crystal & space group & system & theory & remark & result \\
\hline
ZnGeN2 & I-42d & temperature: 300, mass of: N, mass: 3.5 & Boltzmann equation in r2SCAN, with N's mass set to 3.5 & - & directionally averaged κ$_L$ at 300 K from the r2SCAN phonon BTE with one element's mass altered 79.65 W m-1 K-1; largest eigenvalue of κ$_{lat}$ (r2SCAN, phonon BTE, T = 300 K, one element's mass altered) 88.09 W m-1 K-1; r2SCAN BTE phonon thermal conductivity κ$_{ph}$ in the direction of poorest heat conduction at 300 K, with one element assigned a different mass 75.42 W m-1 K-1; κ$_L$,max/κ$_L$,min at 300 K (r²SCAN, BTE, mass of one element modified) 1.17; direction-averaged κ$_L$ at 300 K without isotope scattering (r2SCAN phonon BTE, modified atomic mass for one element) 95.96 W m-1 K-1; mean relative phonon linewidth at 300 K (BTE, r2SCAN, one element's mass changed) 0.35 % \\
calcium hafnate & R$\bar{3}$ & temperature: 300, mass of: Ca, mass: 300.0 & Boltzmann equation in r2SCAN, with Ca's mass set to 300 & - & directionally averaged κ$_L$ at 300 K from the r2SCAN phonon BTE with one element's mass altered 6.73 W m-1 K-1; largest eigenvalue of κ$_{lat}$ (r2SCAN, phonon BTE, T = 300 K, one element's mass altered) 6.91 W m-1 K-1; r2SCAN BTE phonon thermal conductivity κ$_{ph}$ in the direction of poorest heat conduction at 300 K, with one element assigned a different mass 6.35 W m-1 K-1; κ$_L$,max/κ$_L$,min at 300 K (r²SCAN, BTE, mass of one element modified) 1.09; direction-averaged κ$_L$ at 300 K without isotope scattering (r2SCAN phonon BTE, modified atomic mass for one element) 6.88 W m-1 K-1; mean relative phonon linewidth at 300 K (BTE, r2SCAN, one element's mass changed) 1.75 % \\
Al$_4$BeMgMn$_2$Mo$_3$O$_{16}$ & P3m1 & temperature: 300, mass of: Al, mass: 69.7 & Boltzmann equation in r2SCAN, with Al's mass set to 69.7 & without scattering by spins & directionally averaged κ$_L$ at 300 K from the r2SCAN phonon BTE with one element's mass altered 13.02 W m-1 K-1; largest eigenvalue of κ$_{lat}$ (r2SCAN, phonon BTE, T = 300 K, one element's mass altered) 14.37 W m-1 K-1; r2SCAN BTE phonon thermal conductivity κ$_{ph}$ in the direction of poorest heat conduction at 300 K, with one element assigned a different mass 10.33 W m-1 K-1; κ$_L$,max/κ$_L$,min at 300 K (r²SCAN, BTE, mass of one element modified) 1.39; direction-averaged κ$_L$ at 300 K without isotope scattering (r2SCAN phonon BTE, modified atomic mass for one element) 13.15 W m-1 K-1; κ$_L$ along a at 300 K (BTE, r2SCAN, one element's mass modified) 14.37 W m-1 K-1 \\
MgS$_2$V & R$\bar{3}$m & temperature: 300, mass of: Mg, mass: 50.9 & Boltzmann equation in r2SCAN+rVV10, with Mg's mass set to 50.9 & without scattering by spins & directionally averaged κ$_L$ at 300 K from the r2SCAN phonon BTE with one element's mass altered 9.57 W m-1 K-1; largest eigenvalue of κ$_{lat}$ (r2SCAN, phonon BTE, T = 300 K, one element's mass altered) 10.16 W m-1 K-1; r2SCAN BTE phonon thermal conductivity κ$_{ph}$ in the direction of poorest heat conduction at 300 K, with one element assigned a different mass 9.27 W m-1 K-1; κ$_L$,max/κ$_L$,min at 300 K (r²SCAN, BTE, mass of one element modified) 1.10; direction-averaged κ$_L$ at 300 K without isotope scattering (r2SCAN phonon BTE, modified atomic mass for one element) 9.81 W m-1 K-1; κ$_L$ along a at 300 K (BTE, r2SCAN, one element's mass modified) 9.27 W m-1 K-1 \\
O$_8$Sn$_3$Ti & Cmmm & temperature: 300, mass of: Ti, mass: 118.7 & Boltzmann equation in r2SCAN, with Ti's mass set to 118.7 & - & directionally averaged κ$_L$ at 300 K from the r2SCAN phonon BTE with one element's mass altered 22.62 W m-1 K-1; largest eigenvalue of κ$_{lat}$ (r2SCAN, phonon BTE, T = 300 K, one element's mass altered) 27.30 W m-1 K-1; r2SCAN BTE phonon thermal conductivity κ$_{ph}$ in the direction of poorest heat conduction at 300 K, with one element assigned a different mass 20.13 W m-1 K-1; κ$_L$,max/κ$_L$,min at 300 K (r²SCAN, BTE, mass of one element modified) 1.36; direction-averaged κ$_L$ at 300 K without isotope scattering (r2SCAN phonon BTE, modified atomic mass for one element) 23.28 W m-1 K-1; mean relative phonon linewidth at 300 K (BTE, r2SCAN, one element's mass changed) 1.20 % \\
BeN$_2$W & R3m & temperature: 300, mass of: Be, mass: 2.0 & Boltzmann equation in r2SCAN, with Be's mass set to 2 & - & directionally averaged κ$_L$ at 300 K from the r2SCAN phonon BTE with one element's mass altered 116.46 W m-1 K-1; largest eigenvalue of κ$_{lat}$ (r2SCAN, phonon BTE, T = 300 K, one element's mass altered) 124.30 W m-1 K-1; r2SCAN BTE phonon thermal conductivity κ$_{ph}$ in the direction of poorest heat conduction at 300 K, with one element assigned a different mass 100.79 W m-1 K-1; κ$_L$,max/κ$_L$,min at 300 K (r²SCAN, BTE, mass of one element modified) 1.23; direction-averaged κ$_L$ at 300 K without isotope scattering (r2SCAN phonon BTE, modified atomic mass for one element) 127.04 W m-1 K-1; mean relative phonon linewidth at 300 K (BTE, r2SCAN, one element's mass changed) 0.80 % \\
CGaNSi & R3m & temperature: 300, mass of: Si, mass: 72.6 & Boltzmann equation in r2SCAN, with Si's mass set to 72.6 & - & directionally averaged κ$_L$ at 300 K from the r2SCAN phonon BTE with one element's mass altered 190.21 W m-1 K-1; largest eigenvalue of κ$_{lat}$ (r2SCAN, phonon BTE, T = 300 K, one element's mass altered) 199.35 W m-1 K-1; r2SCAN BTE phonon thermal conductivity κ$_{ph}$ in the direction of poorest heat conduction at 300 K, with one element assigned a different mass 171.95 W m-1 K-1; κ$_L$,max/κ$_L$,min at 300 K (r²SCAN, BTE, mass of one element modified) 1.16; direction-averaged κ$_L$ at 300 K without isotope scattering (r2SCAN phonon BTE, modified atomic mass for one element) 254.79 W m-1 K-1; mean relative phonon linewidth at 300 K (BTE, r2SCAN, one element's mass changed) 0.20 % \\
AgScTe$_4$V$_2$ & P2$_1$/m & temperature: 300, mass of: Sc, mass: 175.0 & Boltzmann equation in r2SCAN, with Sc's mass set to 175 & without scattering by spins & directionally averaged κ$_L$ at 300 K from the r2SCAN phonon BTE with one element's mass altered 0.73 W m-1 K-1; largest eigenvalue of κ$_{lat}$ (r2SCAN, phonon BTE, T = 300 K, one element's mass altered) 0.91 W m-1 K-1; r2SCAN BTE phonon thermal conductivity κ$_{ph}$ in the direction of poorest heat conduction at 300 K, with one element assigned a different mass 0.51 W m-1 K-1; κ$_L$,max/κ$_L$,min at 300 K (r²SCAN, BTE, mass of one element modified) 1.79; direction-averaged κ$_L$ at 300 K without isotope scattering (r2SCAN phonon BTE, modified atomic mass for one element) 0.73 W m-1 K-1; κ$_L$ along a at 300 K (BTE, r2SCAN, one element's mass modified) 0.75 W m-1 K-1 \\
MgNi$_3$O$_7$ & R$\bar{3}$ & temperature: 300, mass of: Mg, mass: 6.0 & Boltzmann equation in r2SCAN, with Mg's mass set to 6 & - & directionally averaged κ$_L$ at 300 K from the r2SCAN phonon BTE with one element's mass altered 49.25 W m-1 K-1; largest eigenvalue of κ$_{lat}$ (r2SCAN, phonon BTE, T = 300 K, one element's mass altered) 69.40 W m-1 K-1; r2SCAN BTE phonon thermal conductivity κ$_{ph}$ in the direction of poorest heat conduction at 300 K, with one element assigned a different mass 8.95 W m-1 K-1; κ$_L$,max/κ$_L$,min at 300 K (r²SCAN, BTE, mass of one element modified) 7.76; direction-averaged κ$_L$ at 300 K without isotope scattering (r2SCAN phonon BTE, modified atomic mass for one element) 51.06 W m-1 K-1; mean relative phonon linewidth at 300 K (BTE, r2SCAN, one element's mass changed) 0.42 % \\
O$_8$Pt$_3$Zn$_2$ & C2/m & temperature: 300, mass of: Pt, mass: 118.7 & Boltzmann equation in r2SCAN, with Pt's mass set to 118.7 & - & directionally averaged κ$_L$ at 300 K from the r2SCAN phonon BTE with one element's mass altered 28.34 W m-1 K-1; largest eigenvalue of κ$_{lat}$ (r2SCAN, phonon BTE, T = 300 K, one element's mass altered) 39.22 W m-1 K-1; r2SCAN BTE phonon thermal conductivity κ$_{ph}$ in the direction of poorest heat conduction at 300 K, with one element assigned a different mass 9.14 W m-1 K-1; κ$_L$,max/κ$_L$,min at 300 K (r²SCAN, BTE, mass of one element modified) 4.29; direction-averaged κ$_L$ at 300 K without isotope scattering (r2SCAN phonon BTE, modified atomic mass for one element) 28.92 W m-1 K-1; mean relative phonon linewidth at 300 K (BTE, r2SCAN, one element's mass changed) 0.83 % \\
BiNdO$_6$Te & P2$_1$2$_1$2$_1$ & temperature: 300, mass of: Nd, mass: 45.0 & Boltzmann equation in r2SCAN, with Nd's mass set to 45 & - & directionally averaged κ$_L$ at 300 K from the r2SCAN phonon BTE with one element's mass altered 1.85 W m-1 K-1; largest eigenvalue of κ$_{lat}$ (r2SCAN, phonon BTE, T = 300 K, one element's mass altered) 1.88 W m-1 K-1; r2SCAN BTE phonon thermal conductivity κ$_{ph}$ in the direction of poorest heat conduction at 300 K, with one element assigned a different mass 1.79 W m-1 K-1; κ$_L$,max/κ$_L$,min at 300 K (r²SCAN, BTE, mass of one element modified) 1.05; direction-averaged κ$_L$ at 300 K without isotope scattering (r2SCAN phonon BTE, modified atomic mass for one element) 1.86 W m-1 K-1; mean relative phonon linewidth at 300 K (BTE, r2SCAN, one element's mass changed) 2.57 % \\
CeNiPb & F$\bar{4}$3m & temperature: 300, mass of: Ni, mass: 75.0 & Boltzmann equation in r2SCAN, with Ni's mass set to 75 & - & directionally averaged κ$_L$ at 300 K from the r2SCAN phonon BTE with one element's mass altered 7.22 W m-1 K-1; largest eigenvalue of κ$_{lat}$ (r2SCAN, phonon BTE, T = 300 K, one element's mass altered) 7.22 W m-1 K-1; r2SCAN BTE phonon thermal conductivity κ$_{ph}$ in the direction of poorest heat conduction at 300 K, with one element assigned a different mass 7.22 W m-1 K-1; κ$_L$,max/κ$_L$,min at 300 K (r²SCAN, BTE, mass of one element modified) 1.00; direction-averaged κ$_L$ at 300 K without isotope scattering (r2SCAN phonon BTE, modified atomic mass for one element) 7.29 W m-1 K-1; mean relative phonon linewidth at 300 K (BTE, r2SCAN, one element's mass changed) 0.87 % \\
GaReSi & P4/nmm & temperature: 300, mass of: Ga, mass: 28.0 & Boltzmann equation in r2SCAN, with Ga's mass set to 28 & - & directionally averaged κ$_L$ at 300 K from the r2SCAN phonon BTE with one element's mass altered 17.47 W m-1 K-1; largest eigenvalue of κ$_{lat}$ (r2SCAN, phonon BTE, T = 300 K, one element's mass altered) 20.31 W m-1 K-1; r2SCAN BTE phonon thermal conductivity κ$_{ph}$ in the direction of poorest heat conduction at 300 K, with one element assigned a different mass 11.79 W m-1 K-1; κ$_L$,max/κ$_L$,min at 300 K (r²SCAN, BTE, mass of one element modified) 1.72; direction-averaged κ$_L$ at 300 K without isotope scattering (r2SCAN phonon BTE, modified atomic mass for one element) 17.70 W m-1 K-1; mean relative phonon linewidth at 300 K (BTE, r2SCAN, one element's mass changed) 0.74 % \\
h-MgO & P63/mmc & temperature: 300, mass of: O, mass: 24.3 & Boltzmann equation in r2SCAN, with O's mass set to 24.3 & - & directionally averaged κ$_L$ at 300 K from the r2SCAN phonon BTE with one element's mass altered 91.47 W m-1 K-1; largest eigenvalue of κ$_{lat}$ (r2SCAN, phonon BTE, T = 300 K, one element's mass altered) 146.09 W m-1 K-1; r2SCAN BTE phonon thermal conductivity κ$_{ph}$ in the direction of poorest heat conduction at 300 K, with one element assigned a different mass 64.16 W m-1 K-1; κ$_L$,max/κ$_L$,min at 300 K (r²SCAN, BTE, mass of one element modified) 2.28; direction-averaged κ$_L$ at 300 K without isotope scattering (r2SCAN phonon BTE, modified atomic mass for one element) 99.34 W m-1 K-1; mean relative phonon linewidth at 300 K (BTE, r2SCAN, one element's mass changed) 0.58 % \\
Ga3Al5O12 & R3 & temperature: 300, mass of: Ga, mass: 27.0 & Boltzmann equation in r2SCAN, with Ga's mass set to 27 & - & directionally averaged κ$_L$ at 300 K from the r2SCAN phonon BTE with one element's mass altered 21.31 W m-1 K-1; largest eigenvalue of κ$_{lat}$ (r2SCAN, phonon BTE, T = 300 K, one element's mass altered) 23.42 W m-1 K-1; r2SCAN BTE phonon thermal conductivity κ$_{ph}$ in the direction of poorest heat conduction at 300 K, with one element assigned a different mass 20.26 W m-1 K-1; κ$_L$,max/κ$_L$,min at 300 K (r²SCAN, BTE, mass of one element modified) 1.16; direction-averaged κ$_L$ at 300 K without isotope scattering (r2SCAN phonon BTE, modified atomic mass for one element) 21.37 W m-1 K-1; mean relative phonon linewidth at 300 K (BTE, r2SCAN, one element's mass changed) 1.00 % \\
BeS$_4$Zn$_3$ & P$\bar{4}$3m & temperature: 300, mass of: Be, mass: 65.4 & Boltzmann equation in r2SCAN, with Be's mass set to 65.4 & - & directionally averaged κ$_L$ at 300 K from the r2SCAN phonon BTE with one element's mass altered 25.07 W m-1 K-1; largest eigenvalue of κ$_{lat}$ (r2SCAN, phonon BTE, T = 300 K, one element's mass altered) 25.07 W m-1 K-1; r2SCAN BTE phonon thermal conductivity κ$_{ph}$ in the direction of poorest heat conduction at 300 K, with one element assigned a different mass 25.07 W m-1 K-1; κ$_L$,max/κ$_L$,min at 300 K (r²SCAN, BTE, mass of one element modified) 1.00; direction-averaged κ$_L$ at 300 K without isotope scattering (r2SCAN phonon BTE, modified atomic mass for one element) 26.24 W m-1 K-1; mean relative phonon linewidth at 300 K (BTE, r2SCAN, one element's mass changed) 1.48 % \\
AlBa$_2$O$_5$Y & P2$_1$/c & temperature: 300, mass of: Ba, mass: 88.9 & Boltzmann equation in r2SCAN, with Ba's mass set to 88.9 & - & directionally averaged κ$_L$ at 300 K from the r2SCAN phonon BTE with one element's mass altered 2.03 W m-1 K-1; largest eigenvalue of κ$_{lat}$ (r2SCAN, phonon BTE, T = 300 K, one element's mass altered) 2.22 W m-1 K-1; r2SCAN BTE phonon thermal conductivity κ$_{ph}$ in the direction of poorest heat conduction at 300 K, with one element assigned a different mass 1.82 W m-1 K-1; κ$_L$,max/κ$_L$,min at 300 K (r²SCAN, BTE, mass of one element modified) 1.22; direction-averaged κ$_L$ at 300 K without isotope scattering (r2SCAN phonon BTE, modified atomic mass for one element) 2.03 W m-1 K-1; mean relative phonon linewidth at 300 K (BTE, r2SCAN, one element's mass changed) 3.34 % \\
Be$_2$F$_7$Ga & R$\bar{3}$ & temperature: 300, grain: 20, mass of: Ga, mass: 27.0 & Boltzmann equation in r2SCAN, with Ga's mass set to 27 & - & directionally averaged κ$_L$ at 300 K from the r2SCAN phonon BTE with one element's mass altered 5.08 W m-1 K-1; largest eigenvalue of κ$_{lat}$ (r2SCAN, phonon BTE, T = 300 K, one element's mass altered) 5.20 W m-1 K-1; r2SCAN BTE phonon thermal conductivity κ$_{ph}$ in the direction of poorest heat conduction at 300 K, with one element assigned a different mass 4.84 W m-1 K-1; κ$_L$,max/κ$_L$,min at 300 K (r²SCAN, BTE, mass of one element modified) 1.07; direction-averaged κ$_L$ at 300 K without isotope scattering (r2SCAN phonon BTE, modified atomic mass for one element) 5.08 W m-1 K-1; mean relative phonon linewidth at 300 K (BTE, r2SCAN, one element's mass changed) 2.52 % \\
ordered Hg$_{0.5}$Cd$_{0.5}$Se & P$\bar{4}$m2 & temperature: 300, mass of: Se, mass: 32.1 & Boltzmann equation in r2SCAN+rVV10, with Se's mass set to 32.1 & - & directionally averaged κ$_L$ at 300 K from the r2SCAN phonon BTE with one element's mass altered 0.76 W m-1 K-1; largest eigenvalue of κ$_{lat}$ (r2SCAN, phonon BTE, T = 300 K, one element's mass altered) 0.87 W m-1 K-1; r2SCAN BTE phonon thermal conductivity κ$_{ph}$ in the direction of poorest heat conduction at 300 K, with one element assigned a different mass 0.54 W m-1 K-1; κ$_L$,max/κ$_L$,min at 300 K (r²SCAN, BTE, mass of one element modified) 1.61; direction-averaged κ$_L$ at 300 K without isotope scattering (r2SCAN phonon BTE, modified atomic mass for one element) 0.76 W m-1 K-1; mean relative phonon linewidth at 300 K (BTE, r2SCAN, one element's mass changed) 7.03 % \\
BaCu$_2$O$_4$ & Cmmm & temperature: 300, mass of: Ba, mass: 300.0 & Boltzmann equation in r2SCAN, with Ba's mass set to 300 & - & directionally averaged κ$_L$ at 300 K from the r2SCAN phonon BTE with one element's mass altered 11.88 W m-1 K-1; largest eigenvalue of κ$_{lat}$ (r2SCAN, phonon BTE, T = 300 K, one element's mass altered) 26.75 W m-1 K-1; r2SCAN BTE phonon thermal conductivity κ$_{ph}$ in the direction of poorest heat conduction at 300 K, with one element assigned a different mass 4.10 W m-1 K-1; κ$_L$,max/κ$_L$,min at 300 K (r²SCAN, BTE, mass of one element modified) 6.52; direction-averaged κ$_L$ at 300 K without isotope scattering (r2SCAN phonon BTE, modified atomic mass for one element) 12.04 W m-1 K-1; mean relative phonon linewidth at 300 K (BTE, r2SCAN, one element's mass changed) 1.54 % \\
ZnCoS2 & P-4m2 & temperature: 300, mass of: Co, mass: 55.9 & Boltzmann equation in r2SCAN, with Co's mass set to 55.9 & without scattering by spins & directionally averaged κ$_L$ at 300 K from the r2SCAN phonon BTE with one element's mass altered 41.59 W m-1 K-1; largest eigenvalue of κ$_{lat}$ (r2SCAN, phonon BTE, T = 300 K, one element's mass altered) 43.08 W m-1 K-1; r2SCAN BTE phonon thermal conductivity κ$_{ph}$ in the direction of poorest heat conduction at 300 K, with one element assigned a different mass 38.62 W m-1 K-1; κ$_L$,max/κ$_L$,min at 300 K (r²SCAN, BTE, mass of one element modified) 1.12; direction-averaged κ$_L$ at 300 K without isotope scattering (r2SCAN phonon BTE, modified atomic mass for one element) 45.11 W m-1 K-1; κ$_L$ along a at 300 K (BTE, r2SCAN, one element's mass modified) 43.08 W m-1 K-1 \\
CuGaSe2 & P-4m2 & temperature: 300, mass of: Ga, mass: 27.0 & Boltzmann equation in r2SCAN, with Ga's mass set to 27 & - & directionally averaged κ$_L$ at 300 K from the r2SCAN phonon BTE with one element's mass altered 9.55 W m-1 K-1; largest eigenvalue of κ$_{lat}$ (r2SCAN, phonon BTE, T = 300 K, one element's mass altered) 10.61 W m-1 K-1; r2SCAN BTE phonon thermal conductivity κ$_{ph}$ in the direction of poorest heat conduction at 300 K, with one element assigned a different mass 7.43 W m-1 K-1; κ$_L$,max/κ$_L$,min at 300 K (r²SCAN, BTE, mass of one element modified) 1.43; direction-averaged κ$_L$ at 300 K without isotope scattering (r2SCAN phonon BTE, modified atomic mass for one element) 9.79 W m-1 K-1; mean relative phonon linewidth at 300 K (BTE, r2SCAN, one element's mass changed) 1.40 % \\
Al$_2$Au$_2$Ba$_3$O$_5$ & I2$_1$3 & temperature: 300, mass of: Au, mass: 35.5 & Boltzmann equation in r2SCAN, with Au's mass set to 35.5 & - & directionally averaged κ$_L$ at 300 K from the r2SCAN phonon BTE with one element's mass altered 1.66 W m-1 K-1; largest eigenvalue of κ$_{lat}$ (r2SCAN, phonon BTE, T = 300 K, one element's mass altered) 1.66 W m-1 K-1; r2SCAN BTE phonon thermal conductivity κ$_{ph}$ in the direction of poorest heat conduction at 300 K, with one element assigned a different mass 1.66 W m-1 K-1; κ$_L$,max/κ$_L$,min at 300 K (r²SCAN, BTE, mass of one element modified) 1.00; direction-averaged κ$_L$ at 300 K without isotope scattering (r2SCAN phonon BTE, modified atomic mass for one element) 1.68 W m-1 K-1; mean relative phonon linewidth at 300 K (BTE, r2SCAN, one element's mass changed) 1.80 % \\
zinc-blende Ge$_{0.5}$Si$_{0.5}$ & - & temperature: 300, mass of: Si, mass: 33.0 & Boltzmann equation in r2SCAN+rVV10, with Si's mass set to 33 & - & directionally averaged κ$_L$ at 300 K from the r2SCAN phonon BTE with one element's mass altered 117.81 W m-1 K-1; largest eigenvalue of κ$_{lat}$ (r2SCAN, phonon BTE, T = 300 K, one element's mass altered) 117.81 W m-1 K-1; r2SCAN BTE phonon thermal conductivity κ$_{ph}$ in the direction of poorest heat conduction at 300 K, with one element assigned a different mass 117.81 W m-1 K-1; κ$_L$,max/κ$_L$,min at 300 K (r²SCAN, BTE, mass of one element modified) 1.00; direction-averaged κ$_L$ at 300 K without isotope scattering (r2SCAN phonon BTE, modified atomic mass for one element) 157.80 W m-1 K-1; mean relative phonon linewidth at 300 K (BTE, r2SCAN, one element's mass changed) 0.20 % \\